H added to a threefold-coordinated Si atom (bonded to three C) near the interface of SiO$_{2}$ with the polar surfaces of 4H-SiC, 0.8 Å into the 4H-SiC from interface 1, the Si face, (0001), of 4H-SiC against SiO2 by r2SCAN (remark: one site in one model; a lower structure may be missing; the same calculation in HSE06 missed its lab check) => binding energy (positive if bound) relative to interstitial H 7.0 Å into the 4H-SiC (Fermi level at the VBM of 4H-SiC) 1.03 eV, binding energy (positive if bound) relative to interstitial H 7.0 Å into the 4H-SiC (Fermi level at mid-gap of 4H-SiC) 3.60 eV, binding energy (positive if bound) relative to interstitial H 7.0 Å into the 4H-SiC (Fermi level at the CBM of 4H-SiC) 2.48 eV